DFT results

compound	space group	theory	result
Ra2LaBiO6	Fm-3m	r2SCAN, harmonic	minimum optical phonon frequency at q = 0 (r2SCAN, imaginary given as negative) -89 1/cm; highest zone-centre mode frequency from r²SCAN, neglecting LO–TO splitting 671 1/cm; DFT (r2SCAN) frequency of the lowest-lying period-doubling lattice mode (imaginary taken as negative) -59 1/cm; largest-magnitude imaginary frequency in the r2SCAN phonon spectrum (shown as negative, 0 if none) -89 1/cm; maximum phonon frequency (r2SCAN) 671 1/cm
GdAl2Ge2	P-3m1	r2SCAN	density 5.64 g/cm^3; formation energy with respect to competing phases -63 meV/atom; cohesive energy of the solid 4.27 eV atom⁻¹; density of states at the Fermi level 0.33 per eV per atom
Lu3SnN	Pm-3m	r2SCAN	heat of formation -1.12 eV atom⁻¹
LaAsP4	P-1	r2SCAN	net spin moment 0.00 μ_B/atom
NaSbSe2	R-3m	r2SCAN	net spin moment 0.00 μ_B/atom
Th2Mn3Os	P63/mmc	r2SCAN	density 11.69 g/cm^3; cohesive energy of the solid 5.09 eV atom⁻¹; density of states at the Fermi level 0.925 per eV per atom
FePt3O6	Cmmm	r2SCAN+U	calculated direct gap Eg^dir 0.51 eV
CrTiV2O6	R3	r2SCAN+rVV10	calculated direct gap Eg^dir 0.50 eV
Re5Os3Pd4	R3m	r2SCAN	density 18.33 g/cm^3; cohesive energy of the solid 6.59 eV atom⁻¹; density of states at the Fermi level 0.86 per eV per atom
SrAcCrO4	I4mm	r2SCAN+U	calculated direct gap Eg^dir 2.91 eV
RbTl2InF6	R-3	HSE06	average volume per atom 20.6 Å³/atom
Ba2Ce2O5	Ima2	r2SCAN	maximum atomic magnetic moment μ_max 0.82 μ_B; saturation magnetization 0.13 T; abs(P(EF)) 96 %; energy gain of the FM state over the most stable alternative spin configuration 3 meV per magnetic atom